Computed values

1. LaTiFe2Ge2 (P-3m1): r2SCAN meta-GGA DOS within ~0.2 eV of EF 0.579 states/eV per atom
2. La₃LuBiSb₃ (Amm2, #38): HSE06 hybrid DFT DOS within ~0.2 eV of EF 0.075 states/eV per atom
3. Sn2Te3 (R-3m), -1.5% biaxial strain in the (0001) plane: DFT-LDA DOS within ~0.2 eV of EF 0.408 states/eV per atom, E_strained − E_unstrained 2.318 meV atom⁻¹, direction-averaged in-plane stress σip (positive for tension) -0.901 GPa
4. Ti3Ru2Fe (P4/mmm), at 12 GPa: MS2 DOS within ~0.2 eV of EF 0.234 states/eV per atom